DFT results

Formula; Space group; System; Functional; Remark; Result
clean Mo(110); -; reaction AlMe3 → AlMe2* + Me* (dissociative adsorption), lateral cell area of 1.12 nm²; r²SCAN+rVV10; "this method missed its lab check on barriers; no saddle was found; the barrier from the intact adsorbed state is unknown"; activation barrier from the start of the path 0.00 eV
low-density a-InGaZnO₄ model with ρ = 5.24 g·cm⁻³; -; "O atom (bonded to 2 In and 2 Ga; to 1 In and 2 Ga without the defect; 3.04 Å from the defect) at an O vacancy holding two H (charge +2; as one H on metal and a hydroxyl; the missing O was bonded to 2 Ga and 2 Zn; nearest metals Ga at 1.8 Å, Ga at 1.9 Å, Zn at 2.6 Å, Zn at 3.4 Å and Zn at 3.6 Å)"; LAK on r²SCAN geometries; "such values missed their lab check; a learned potential made the glass; includes a lasting rearrangement of the glass"; nuclear quadrupole coupling constant C_Q of ¹⁷O -3.11 MHz
gas-phase dissociation Sn(OtBu)4 → Sn(OtBu)3 + OtBu; -; -; r²SCAN-D4//ωB97X-D3(BJ); not checked against measurements; bond dissociation energy at 0 K 3.05 eV
gaseous Sn(SiMe3)Cl3; -; -; PBE0-D3(BJ); -; "Sn-Si bond length (central atom to ligand) 2.589 Å; Sn-Cl bond length (central atom to ligand) 2.334 Å; intrinsic atomic orbital (IAO) charge of the central Sn atom 0.97 e; q_Bader(Sn), central atom 1.37 e"
isolated Na⁰–Ge⁰ atom pair; -; different orbitals for different spins, lowest state found; scalar-relativistic ωB97M-V; unlike r2SCAN's; "excess of α over β electrons at an interatomic distance of 1.3 Å 1; excess of α over β electrons at an interatomic distance of 1.4 Å 1"
gas-phase reaction Al(N(CH3)2)2(dmap) → Al(CH3N(CH3)CH2CH(CH2)O)(N(CH3)2) + HN(CH3)2; -; dmap: 1-dimethylamino-2-propoxide; transition-state theory on CCSD(T)//PBE0-D3(BJ) with Lindemann falloff; the same calculation in ωB97M-V missed its lab check on main-group rates; log10(k_uni/s⁻¹) at 300 °C, 100 Pa N₂ buffer gas -7.7
NbVP; Pnma, #62; r2SCAN-relaxed structure, b < a < c; r²SCAN + Boltzmann transport with a constant mean free path; this method missed its lab check; "n_H(295 K) from the magnitude of the mean Hall coefficient 3.79 ×10²² cm⁻³; Hall mobility at 295 K normalized to a 1 nm mean free path 1.42 cm2/V·s"
addition of H⁺ and Cl⁻ to neutral [NbO(OH)₃(H₂O)₂] in water to form [NbOCl(OH)₂(H₂O)₂] with elimination of H₂O; -; -; r²SCAN-D4/SMD//B3LYP-D4 with 12 explicit outer waters; not checked against measurements, and ωB97M-V/SMD's mean absolute error on binding constants is 1.8 log units; base-10 logarithm of the equilibrium constant at 25 °C -2.8
bare W(110); -; "reaction Mo(MeCp)(CO)2(NO) → O* + C8H7MoNO2* (Mo(MeCp)(CO)2(NO) = dicarbonyl(methylcyclopentadienyl)(nitrosyl)molybdenum) at a full inhibitor layer of acetylacetone (enol) (bound by Hacac → C5H7O2* + ½ H2; 2.7 per nm²), 1.48 nm² cell, gas at 10 Pa"; transition-state theory on optB88-vdW//r²SCAN+rVV10; "not checked against measurements; from a constrained structure, not a true saddle; the top may be a constrained point on the way into the layer; with estimated vibrations"; "activation energy for reaction out of the adsorbed state from the Arrhenius equation at 250 °C 0.92 eV; base-10 logarithm of the unimolecular rate constant from the adsorbed state in s⁻¹ at 250 °C 0.4; log10 of the reactive uptake coefficient at 250 °C -11.8"
tetragonal polymorph of Hf₀.₅Zr₀.₅O₂ (P42/nmc) with 6.25% of its cation sites taken by La and 6.25% by Ta; -; no applied stress, one SQS realization with cell contents Hf₁₄Zr₁₄La₂Ta₂O₆₄; HSE06; not checked against measurements; "shortest axis of the pseudocubic unit cell 5.101 Å; middle pseudocubic lattice parameter 5.119 Å; max(a_pc, b_pc, c_pc) 5.217 Å"
InP; -; Pd atom occupying an In lattice site; DD-RSH-CAM; -; spectral width of the emission at T = 300 K (e⁻ capture, initial q = 0) 0.22 eV
polar o-Hf₀.₅Zr₀.₅O₂ co-doped with cation-site Ta (3.12%) and anion-site N (1.56%); -; no applied stress, one quasirandom Zr₁₆Hf₁₅TaO₆₃N supercell, single-domain homogeneous reversal by way of the T phase (P4_2/nmc); r2SCAN; "the same calculation in r2SCAN+rVV10 missed its lab check; real films switch at far lower fields"; "forward-switching intrinsic E_c, from the steepest gradient of the energy–polarization path 13.0 MV/cm; homogeneous-switching coercive field from the path's steepest slope, backward 14.5 MV/cm"
Si; -; pair made of a substitutional B atom and a substitutional In atom, charge -1, spin 1/2, about C3v symmetry, nucleus: Si with 3 Si at 2.32 to 2.35 Å and 1 In at 2.56 Å, 4.19 Å from the atom with the most spin, mean of 3 alike; HSE06; the isotropic part lacks core polarization; "²⁹Si HFC A_xx (principal value of smallest magnitude) -0.08 MHz; middle principal silicon-29 HFC value by magnitude 0.48 MHz; ²⁹Si HF tensor principal value A_ii (largest in magnitude) -8.91 MHz"
a-HfO₂ (6.7 OH/nm²); -; "HfCl4 adsorbed on a full inhibitor layer of (dimethylamino)trimethylsilane (bound by SiMe3(NMe2) + H* → SiC3H9* + C2H7N; 2.5 per nm²), less one molecule per cell,, slab cell with a surface area of 1.19 nm²"; transition-state theory on optB88-vdW//r²SCAN+rVV10; "not checked against measurements; one patch of a glass that a learned potential made; with estimated vibrations"; "Arrhenius desorption activation energy of the intact molecule at 250 °C 2.36 eV; base-10 logarithm of the rate constant for desorption of the intact molecule in s⁻¹ at 150 °C -9.9; base-10 logarithm of the rate constant for desorption of the intact molecule in s⁻¹ at 250 °C -4.5; base-10 logarithm of the rate constant for desorption of the intact molecule in s⁻¹ at 350 °C -0.9"
N on O's site in amorphous Ga-Zn oxide (Ga:Zn = 2:1); -; at an O site originally bonded to Ga at 1.84 Å, Ga at 1.86 Å, Ga at 1.89 Å; HSE06; "a learned potential made the glass; not checked against measurements, and a related check on crystals missed; a single hole may be bound too weakly; one site in one model"; correlation energy U 0.37 eV
isolated Al⁰–Si⁰ atom pair; -; classical trajectories on the repulsive branch of the lowest potential curve found, at the stated c.m. energy; scalar-relativistic ωB97M-V; not checked against measurements; "diffusion cross section at 100 eV 2.66 Å²; diffusion cross section at 300 eV 1.42 Å²; diffusion cross section at 1000 eV 0.644 Å²; diffusion cross section at 3000 eV 0.253 Å²"
CHCHC(CHC)CHCH/Co(0001) adsorption system; -; -; rev-vdW-DF2; -; "total net Bader charge summed over the adsorbate atoms -1.50 e; adsorbate-induced work function change, one adsorbate per 0.85 nm² -0.84 eV; highest unscaled harmonic adsorbate frequency ω_max 3034 cm⁻¹"
polycrystalline CsCl-type NiAl interconnect with a 1 nm non-conducting liner; -; trench twice as deep as wide, 295 K, diffuse walls, grain length a third of the conductor's width; PBEsol + a Boltzmann-Landauer line model; "not checked against measurements; some of the line model's inputs missed their lab checks; the grain boundaries' resistance may not be converged; the grain boundaries' resistance may depend on the cell"; normalized line resistance R/L for a 12 nm trench width 1420 Ω/μm
zinc-blende GaAs; F-43m; B on Ga's site, neutral, 1e20 defects/cm³, 300 K, relaxation-time approximation; HSE06 (partly with r²SCAN force constants) + T-matrix and Boltzmann transport; the same calculation in r2SCAN missed its lab check; "ν at 50% cumulative κ_L 1.5 THz; Λ_ph at 50% cumulative κ_ph 290 nm"
AlN; P63mc; Sn on Al's site at the inversion domain boundary of the type IDB* on (10-10), charge +1; HSE06 on r²SCAN geometries; not checked against measurements; "segregation energy at the site closest to the fault plane (negative = bound) 0.159 eV; minimum segregation energy among sites near the fault, negative if attractive -0.015 eV"
(101) symmetric tilt boundary about the [010] axis in rutile-phase TiO₂; -; -; r2SCAN; "not checked against measurements; may depend on the cell's size; a lower structure may exist"; "GB energy 0.039 J m⁻²; V_exc/A -0.03 Å"
Cu; Fm-3m; Mo migration by the vacancy mechanism, on Cu's site, paired with a vacancy of Cu; optB86b-vdW on r²SCAN geometries; not checked against measurements; "migration barrier in all three dimensions 0.90 eV; highest transition-state energy among the impurity hops, referenced to the ground-state impurity–vacancy complex 0.90 eV; vacancy–solute binding energy, positive for attraction 0.04 eV"
cleavage of the Si–N bond of the silicon nitride cluster model Si(NH₂)₂(OH)-N(SiH₃)₂ by HF in aqueous solution; -; plus 3 explicit H2O, etchant conc. 1 M, proceeding associatively; ωB97M-V/SMD//B3LYP-D4; "this method missed its lab check; probably overstates the barrier, as another protonated group would leave first; another path, with a much lower barrier, may be taken instead; ωB97M-V's Si-N barriers are far below those from measured etch rates"; "contribution of the gas-phase electronic energy to Δ‡G at T = 25 °C 82.8 kJ mol⁻¹; continuum solvation correction ΔΔG_solv to the free-energy barrier at 25 °C -1.9 kJ mol⁻¹; ΔZPVE term in ΔG‡ (25 °C) -11.2 kJ mol⁻¹; thermal enthalpy term in the activation free energy at 25 °C -3.9 kJ mol⁻¹; entropic barrier −TΔS‡ at 25 °C 8.7 kJ mol⁻¹"
V_O in amorphous In-Ga-Zn-O (In:Ga:Zn = 4:2:3 at. ratio); -; mean over samples; HSE06 (relaxed in HSE06); "a learned potential made the glass; not checked against measurements; the RPA puts such levels lower in energy"; (+2/0) charge transition level below the conduction band minimum, between the most stable site of each charge state -0.24 eV